Simulation summary

| Crystal | Symmetry | Method | Remark | RPBE electric double-layer capacitance [μF/cm²] | RPBE potential of zero charge U_PZC [V] |
|---|---|---|---|---|---|
| In₂SbSe | P4/mmm, #123 | RPBE | on (110) | 14.4 | -0.54 |